## TiN (100), bare, reaction [C4H9S]* + RuCpEt(CO)2 → [C4H9S]Ru(C5H5)Et(CO)* + CO (RuCpEt(CO)2 = dicarbonyl(cyclopentadienyl)(ethyl)ruthenium) at a full inhibitor layer of butanethiol (bound by BuSH → C4H9S* + ½ H2; 5.6 per nm²), 1.78 nm² cell, gas at 10 Pa
transition-state theory on rev-vdW-DF2//r²SCAN+rVV10 results
remark: not checked against measurements; from a constrained structure, not a true saddle; the reference layer relaxed to a lower form; with estimated vibrations
log10 of the reactive sticking probability at 250 °C: -57.5

## amorphous HfO2 with 6.7 OH per nm², reaction O-H* + GaCl3 → O-GaCl2* + HCl, 1.19 nm² cell, gas at 10 Pa
transition-state theory on ωB97M-V//r²SCAN+rVV10 results
remark: r2SCAN+rVV10 missed its lab check on sticking probabilities; a lower path may exist; an upper limit; one patch of a glass that a learned potential made; the products lie above the transition state; the saddle covers only an earlier part of the step; with estimated vibrations
log10 of the reactive sticking probability at 250 °C: 0.0

## OH-terminated amorphous Al2O3 (7.2 OH nm⁻²), reaction [C2H5O]* + Mo(NtBu)2(NMe2)2 → NMe2* + [C2H5O]Mo(NtBu)2(NMe2) (Mo(NtBu)2(NMe2)2 = bis(tert-butylimido)bis(dimethylamido)molybdenum) at a full inhibitor layer of ethanol (bound by EtOH + OH* → C2H5O* + H2O; 5.4 per nm²), less one molecule per cell,, 1.11 nm² cell, gas at 10 Pa
transition-state theory on optB88-vdW//r²SCAN+rVV10 results
remark: not checked against measurements; from a constrained structure, not a true saddle; one patch of a glass that a learned potential made; the constraint may raise the top; the slab has a lower form; with estimated vibrations
log10 of the reactive sticking probability at 250 °C: -15.3

## bare Mo(110) surface, reaction MoO2Cl2 → MoO2Cl* + Cl* at a full inhibitor layer of phenylphosphonic acid (bound by PhPO3H2 → PC6H6O3* + ½ H2; 2.0 per nm²), less one molecule per cell,, 1.54 nm² cell, gas at 10 Pa
transition-state theory on rev-vdW-DF2//r²SCAN+rVV10 results
remark: not checked against measurements; an upper limit; with estimated vibrations
log10 of the reactive sticking probability at 400 °C: 0.0

## MoOF4-reacted amorphous MoO3 (4.1 OH/nm², molybdenum native-oxide model), i.e. after O-H* + MoOF4 → O-MoOF3* + HF, reaction MoOF3* + H2 → MoHOF2* + HF, 1.46 nm² cell, gas at 10 Pa
transition-state theory on HSE06-D3(BJ)//r²SCAN+rVV10 results
remark: not checked against measurements; from a constrained structure, not a true saddle; one patch of a glass that a learned potential made; the precursor's own reaction is doubtful; with estimated vibrations
log10 of the reactive sticking probability at 250 °C: -15.9

## bare W(110) surface, reaction [C6H5O3P]H* + Hf(NMe2)4 → [C6H5O3P]Hf(NMe2)3* + HNMe2 (Hf(NMe2)4 = tetrakis(dimethylamido)hafnium) at a full inhibitor layer of phenylphosphonic acid (bound by PhPO3H2 → PC6H6O3* + ½ H2; 2.0 per nm²), 1.48 nm² cell, gas at 10 Pa
transition-state theory on r²SCAN+rVV10 results
remark: not checked against measurements; an upper limit; with estimated vibrations
log10 of the reactive sticking probability at 250 °C: 0.0